DFT results

SiF$_{3}$-SiF$_{3}$ + F⁻ in water, Si-Si bond cleavage (cluster model of silicon), 3 extra explicit H2O, [etchant] = 1 M, associative pathway by B3LYP-D4/C-PCM (remark: this method missed its lab check) → Gibbs free energy rise ΔG (25 °C, between the two barrier-defining points of ωB97M-V) 46.5 kJ mol⁻¹
cleavage of the Si-C bond in Si(OH)$_{3}$-C$_{6}$H$_{5}$ by aqueous HF$_{2}$⁻, a cluster model for as-deposited and plasma-treated low-k dielectrics, 3 extra explicit H2O, [etchant] = 1 M, associative pathway by B3LYP-D4/C-PCM (remark: this method missed its lab check) → Gibbs free energy rise ΔG (25 °C, between the two barrier-defining points of ωB97M-V) 144.1 kJ mol⁻¹
solution-phase Si–Cl scission by HF (halogen-etched silicon model cluster Si(SiH$_{3}$)$_{3}$–Cl, water as solvent), 6 extra explicit H2O, [etchant] = 1 M, associative pathway by B3LYP-D4/C-PCM (remark: this method missed its lab check; rough, as its top isn't a saddle) → Gibbs free energy rise ΔG (25 °C, between the two barrier-defining points of ωB97M-V) 38.2 kJ mol⁻¹
the aqueous cleavage of the Mo-N bond of MoO2(OH)-NHMoO2OH (a cluster model of the oxidised surface of a nitride of Mo) by HF, 3 further explicit waters, etchant at 1 mol/L, a path on which the metal first binds the new group by B3LYP-D4/C-PCM (remark: this method missed its lab check; the metal has fewer neighbors than in many solids, so may react far more easily than its film; the metal may hold too few waters; ωB97M-V's barriers on metals are below measured ones; forms with a further bridge, which can be much lower, were left out) → Gibbs free energy rise ΔG (25 °C, between the two barrier-defining points of ωB97M-V) 16.3 kJ mol⁻¹
Si-Ge bond breaking by HF(aq) in SiGe modeled as a Si(GeH$_{3}$)(OH)F-GeH$_{3}$ cluster, 3 extra explicit H2O, [etchant] = 1 M, associative pathway by B3LYP-D4/C-PCM (remark: this method missed its lab check; ωB97M-V's barriers for Ge and SiGe are far above those from measured etch rates) → Gibbs free energy rise ΔG (25 °C, between the two barrier-defining points of ωB97M-V) 74.5 kJ mol⁻¹
water attack on cluster-modeled SiO$_{2}$ (Si(OH)$_{2}$F-OSi(OH)$_{3}$) with Si-O bond rupture in aqueous solution, associative mechanism, in pure water, 2 extra water molecules treated explicitly by B3LYP-D4/C-PCM (remark: this method missed its lab check) → Gibbs free energy rise ΔG (25 °C, between the two barrier-defining points of ωB97M-V) 54.1 kJ mol⁻¹
Si–N bond cleavage in the silicon nitride cluster model Si(OH)$_{2}$F-NHSiH$_{3}$ by HF with HCl in aqueous solution, 3 additional explicit water molecules, 1 M preassociated etchant, associative pathway by B3LYP-D4/C-PCM (remark: this method missed its lab check; ωB97M-V's Si-N barriers are far below those from measured etch rates) → Gibbs free energy rise ΔG (25 °C, between the two barrier-defining points of ωB97M-V) 30.4 kJ mol⁻¹
oxidation of the Ge-Ge bond in the Ge(GeH$_{3}$)$_{3}$-GeH$_{3}$ cluster (a model for germanium) by H$_{2}$O$_{2}$ in the presence of F⁻ in aqueous medium, +3 explicit H2O, [preassociated etchant] = 1 M, one-step oxidation by B3LYP-D4/C-PCM (remark: this method missed its lab check; ωB97M-V's barriers for Ge and SiGe are far above those from measured etch rates) → Gibbs free energy rise ΔG (25 °C, between the two barrier-defining points of ωB97M-V) 150.1 kJ mol⁻¹